Calculated properties

With DFT (PBE), we obtain for SrBe3O4 in No. 190 a density of 3.57 g/cc, a signed distance to the hull of all other phases (positive above) of -17 meV/atom and an E_coh of 5.91 eV per atom.
Calculations on SrCu3O4 in Cmmm with DFT (r2SCAN) yield a maximum on-site magnetic moment of 0.57 μB and a μ_0M of 0.00 T.
With DFT (r2SCAN), we obtain for ScTiAs2 in No. 166 a maximum on-site magnetic moment of 0.36 μB, a μ_0M of 0.06 T, an absolute DOS spin polarization at E_F of 35 % and a ferromagnetic stabilization energy relative to the lowest competing magnetic order of 6 meV per magnetic atom.
With DFT (r2SCAN), we obtain for KCuFe2S4 in No. 3 a computed smallest direct band-gap energy E_g,dir of 1.12 eV.